{"compound": "(11-20) intermetallic Mg3Pd surface", "space_group": "P63/mmc", "system": "4.6 Å film", "method": "r2SCAN", "remark": "doubtful", "work function [eV]": 3.4}
{"compound": "Ba2MgN6Ge6O6", "space_group": "R-3", "method": "MACE-MPA-0 (machine-learned potential)", "formation energy from the elements [eV atom⁻¹]": -1.1}